Computed values

a mean-field microkinetic model on r2SCAN+rVV10//rev-vdW-DF2 (worse than guessing on published processes) predicts that thermal (plasma-free) ALD of Rh on Rh(100), Rh(CH2CHCH2)(CO)2 + H2 chemistry (doses: 10 Pa for 2 s then 100 Pa for 10 s, with 5 s purges) (remark: this model missed its lab check; the model has no sink for the precursor's carbon, so any that stays limits growth; saturation is unsure, as dense layers rebuild the surface; no growth of Rh; that may be false, as this functional puts deposition too far uphill) has a net Rh growth per cycle (100 °C) of 0.092 atoms/nm².